Calculated properties

## Si: silicon with 1 O and 3 H added, in charge state −1, structure 68ca76
DFT (r2SCAN) results
energy relative to the starting structure: -0.90 eV